DFT results

| compound | space group | functional | dip position in the reflection spectrum [nm] | reflectivity at the dip [%] |
|---|---|---|---|---|
| MnGe2 | I4/mcm | DFT-r2SCAN | 560 | 53 |
| CaScZn2 | P4/mmm, no. 123 | DFT-r2SCAN | 630 | 41 |
| Ba2AgAu3Bi4 | P-4m2, no. 115 | r2SCAN+rVV10 | 470 | 46 |
| Ca4YIn5 | P4/mmm, no. 123 | DFT-r2SCAN | 700 | 58 |